Simulation summary

r2SCAN meta-GGA gives CdTe (F-43m) with Cl on 3.12% of the Te sites (4.5×10²⁰ cm⁻³) (periodic array of neutral dopants, at the undoped r2SCAN+rVV10 lattice, no spin-orbit coupling) (remark: not checked against measurements) a free-electron-to-donor ratio n/ND of 1.

LAK on r2SCAN geometries gives wurtzite CdS, space group P6₃mc (No. 186), doped with Ga at 1.39% of the Cd sites (2.8×10^20 cm^-3) (periodically repeated neutral impurity, at the pure host's r2SCAN+rVV10 lattice constants, SOC not included) (remark: not checked against measurements) a free-electron-to-donor ratio n/ND of 1.

TASK on r2SCAN geometries gives heavily V-doped ZnO (P6₃mc) at a doping level of 5.9×10²⁰ cm⁻³ (1.39% of Zn replaced) (periodic neutral impurities, r2SCAN lattice of the undoped host, spin-orbit coupling neglected) (remark: not checked against measurements; one dopant per cell can't show mixed charge states) a free-electron-to-donor ratio n/ND of 1.

TASK on r2SCAN geometries gives α-Ga2O3 (R-3c) with Cl on 4.17% of the O sites (2.6×10²¹ cm⁻³) (periodic array of neutral dopants, at the undoped r2SCAN lattice, no spin-orbit coupling) (remark: not checked against measurements) a free-electron-to-donor ratio n/ND of 1.

LAK on r2SCAN geometries gives cubic ZnS:Cl (F-43m) with Cl_S on 3.12% of S sites, 8.0×10²⁰ cm⁻³ (periodic neutral impurities, r2SCAN lattice of the undoped host, spin-orbit coupling neglected) (remark: not checked against measurements) a free-electron-to-donor ratio n/ND of 1.

HSE06 on r2SCAN geometries predicts that bulk ZnSe (F-43m) in which 3.12% of the selenium sites are occupied by bromine (impurity density 6.9×10²⁰ cm⁻³) (periodic neutral impurities, r2SCAN lattice of the undoped host, spin-orbit coupling neglected) (remark: not checked against measurements) has a free-electron-to-donor ratio n/ND of 1 and a calculated energy gap of the pure host crystal of 2.381 eV.